Simulation summary

Calculations on Ga2Sb2SeTe5 [Cm, monoclinic] (using the Ga2Al2Te5Se cell parameters) with PET-OMat-S+D3(BJ) (machine-learned potential) (remark: without LO-TO splitting) yield a highest phonon wavenumber at q = 0 (without LO–TO splitting) of 252 cm^-1.
Calculations on L12 InPt3 [Pm-3m, cubic] with DFT-LDA (remark: without LO-TO splitting) yield a highest phonon wavenumber at q = 0 (without LO–TO splitting) of 195 cm^-1.